Simulation summary

When a (11-20) slab of rhombohedral Sc2SiSe (R-3m) (3.8 Å slab) is calculated with vdW-DF2, the ionization energy is 4.29 eV.
When the (101) surface of K3OBr (P4/mbm) (10.6 Å film) is calculated with DFT-r2SCAN, the ionization energy is 1.57 eV.
As measured, GaSb (F-43m) has an ionisation energy of 4.76 eV. When a (001) slab of tetragonal gallium(III) antimonide (P4_2/mnm) (8.7 Å slab) is calculated with DFT (LDA), the ionization energy is 5.06 eV.
We ran DFT-HSE06 on a (11-20) slab of rhombohedral SrSnS3 (R-3) (10.2 Å slab) and found that its ionization energy is 6.46 eV.
When the (010) surface of AgCdAlTe3 (Cm) (6.6 Å film) is calculated with DFT-r2SCAN, the ionization energy is 5.43 eV.
When a 2D sheet of rhombohedral ditin trioxide (R-3) (1L) is calculated with DFT (LDA), the ionization energy is 5.66 eV.
When a 2D sheet of monoclinic HgPtCl6 (C2/m) (2L) is calculated with vdW-DF2, the ionization energy is 6.77 eV.
When a (010)-oriented film of ordered Mg0.5Hg0.5S (thickness ≈ 9 Å, indices referred to the ordered cell) is calculated with DFT-HSE06, the ionization energy is 6.28 eV.
We ran BEEF-vdW on a (110) slab of tetragonal Cs4CrTe4 (I-42m) (15.9 Å slab) and found that its ionization energy is 3.69 eV.
We ran DFT-HSE06 on a (11-20) slab of trigonal Hf2CN4 (P-3m1) (5.3 Å slab) and found that its ionization energy is 5.43 eV.
We ran DFT-PBEsol on the (100) surface of Zn3SSeTe (Imm2) (6.0 Å film) and found that its ionization energy is 5.26 eV.
When a (110) slab of cubic CaYAuGe (F-43m) (5.0 Å slab) is calculated with TASK, the ionization energy is 2.79 eV.
When a 2D sheet of monoclinic ordered WS1.5Te0.5 (P2/m) (3L) is calculated with HSE06+D3 (remark: doubtful), the ionization energy is 4.70 eV.
We ran DFT (LDA) on a (010) slab of monoclinic BeHg5Te6 (Cm) (13.5 Å slab) and found that its ionization energy is 5.07 eV.
When a (100) slab of orthorhombic K3F2Br (Immm) (4.3 Å slab) is calculated with HSEsol, the ionization energy is 6.17 eV.
When a (110) slab of orthorhombic CaPtH4 (Immm) (12.0 Å slab) is calculated with DFT-PBEsol, the ionization energy is 5.36 eV.
When the (010) surface of Ga2AlP2Sb (Imm2) (12.0 Å film) is calculated with MVS, the ionization energy is 5.14 eV.
We ran HSE06+D3 on a sheet of ZnB2C8N8 (P-3m1) (1 layer) and found that its ionization energy is 10.82 eV.
When a (11-20) slab of rhombohedral RbCrF6 (R-3) (7.5 Å slab) is calculated with rMS-RPBEl, the ionization energy is 7.78 eV.
When a (100) slab of monoclinic lutetium sesquioxide (C2/m) (11.2 Å slab) is calculated with DFT-PBEsol, the ionization energy is 5.28 eV.
When a (100) slab of orthorhombic strontium selenite (Pnma) (18.7 Å slab) is calculated with vdW-DF-cx, the ionization energy is 5.34 eV.
We ran vdW-DF3-opt2 on a (110) slab of tetragonal Ti2FePtSb2 (I-42d) (6.4 Å slab) and found that its ionization energy is 4.66 eV.
When a (11-20) slab of rhombohedral Ga4BP4Sb (R3m) (7.6 Å slab) is calculated with HISS (remark: doubtful: this k-mesh is coarse for a metal), the ionization energy is 5.34 eV.
When the (010) surface of Pb4SSe3 (C2/m) (10.7 Å film) is calculated with SCAN, the ionization energy is 4.69 eV.
When a substitutional sulfur impurity at the selenium site (site 2 of 3) in a sheet of Hf2PtSe3Te3 (substitution level 1/9) is calculated with DFT (LDA), the ionization energy is 5.14 eV.
We ran PBEsol+D3(BJ) on a (010) slab of monoclinic ordered Ga0.6Al0.4P0.4Sb0.6 (Cm) (8.3 Å slab) and found that its ionization energy is 4.85 eV.
We ran HSE03 on a (11-20)-oriented film of LiSn3BiTe5 (thickness ≈ 9 Å, indices referred to the ordered cell) and found that its ionization energy is 4.68 eV.
We ran revTPSS on a sheet of CrAlSe3 (P21/m) (1 layer) and found that its ionization energy is 5.70 eV.
We ran WC on a (001) slab of monoclinic ScSeS (C2/m) (20.2 Å slab) and found that its ionization energy is 5.02 eV.
When a (001) slab of orthorhombic BiGaO3 (Pcca) (14.9 Å slab) is calculated with DFT-r2SCAN, the ionization energy is 4.84 eV.
We ran r2SCAN+D3(BJ) on a sheet of YClBr2 (C2/m) (3 layers) and found that its ionization energy is 7.81 eV.
When the (11-20) surface of Pb2SnSeTe2 (P3m1) (4.4 Å film) is calculated with DFT-PBEsol, the ionization energy is 4.69 eV.